At the WC level, Ca3Fe2O5Cl2 in I4/mmm (remark: doubtful: it includes the strain energy of another functional's geometry) shows a formation energy of -2.40 eV atom⁻¹.

According to DFT (LDA), SrCaY2O8 in Cm (remark: doubtful: it includes the strain energy of another functional's geometry) has a formation energy of -2.92 eV atom⁻¹.

According to AM05, In$_2$Ga$_5$As$_7$ in R3m (remark: doubtful: it includes the strain energy of another functional's geometry) has a formation energy of -0.30 eV atom⁻¹.

According to vdW-DF-C09, SrPbZrVO$_6$ in F$\bar{4}$3m (remark: doubtful: it includes the strain energy of another functional's geometry) has a formation energy of -2.93 eV atom⁻¹.

At the DFT-PBEsol level, Zr$_5$TiGa$_2$C$_2$ in Amm2 shows a formation energy of -0.72 eV atom⁻¹.

According to DFT-PBEsol, RaSr$_2$Hg$_6$As$_6$ in P$\bar{3}$1m has a formation energy of -0.43 eV atom⁻¹.

At the SCAN+rVV10 level, ScAg$_5$As in P4/mmm shows a formation energy of 0.01 eV atom⁻¹.

At the optB86b-vdW level, HfCo6Ge6 in P6/mmm (remark: doubtful: it includes the strain energy of another functional's geometry) shows a formation energy of -0.33 eV atom⁻¹.

According to DFT-PBEsol, MgZnSe2 in Pmc21 has a formation energy of -0.93 eV atom⁻¹.

According to BEEF-vdW, HfZr$_3$SnO$_{10}$ in R3m (remark: doubtful: it includes the strain energy of another functional's geometry) has a formation energy of -3.02 eV atom⁻¹.

According to rMS-RPBEl, ScHfN in P$\bar{6}$m2 (remark: doubtful: it includes the strain energy of another functional's geometry) has a formation energy of -1.13 eV atom⁻¹.

According to DFT-PBEsol, LuCr$_4$Cu$_3$O$_{12}$ in Im$\bar{3}$ has a formation energy of -1.78 eV atom⁻¹.

At the MACE-MPA-0 (machine-learned potential) level, Sc$_2$InGaO$_6$ in R3 shows a formation energy of -2.73 eV atom⁻¹.

At the PET-MAD-S 1.6 (machine-learned potential) level, Ti2Zr2CN3 in R-3m shows a formation energy of -1.73 eV atom⁻¹.

At the DFT-HSE06 level, MgZrIrAl in F-43m shows a formation energy of -0.81 eV atom⁻¹.

According to BEEF-vdW, InAl$_3$STe$_5$ in Cm has a formation energy of -0.45 eV atom⁻¹.